DFT results

Calculations on C on O's site next to Lu on Hf's site in monoclinic HfO2 in P21/c with r2SCAN meta-GGA (remark: the host may rearrange around C_O–Lu_Hf(+5); C_O–Lu_Hf(+5) may not be converged; the host may rearrange around C_O(+6); C_O(+6) may not be converged) yield an association energy (C(O)^{6+} + Lu(Hf)^{-} ⇌ (C(O)-Lu(Hf))^{5+}, positive if bound) of 1.48 eV.

Calculations on the (001) face of Fe7Al12 in P-1 (terminated by half a layer of Al, with Al and Fe beneath) with r2SCAN meta-GGA yield a work function Φ of 4.46 eV.

With r²SCAN+rVV10, we obtain for Y8C3N in R-3m an average volume per atom of 22.3 Å^3/atom.

Calculations on S on C's site next to interstitial O in 4H-SiC in P63mc with HSE06 hybrid DFT (remark: shallow levels aren't counted) yield a lowest stable charge state q_min of 0 e.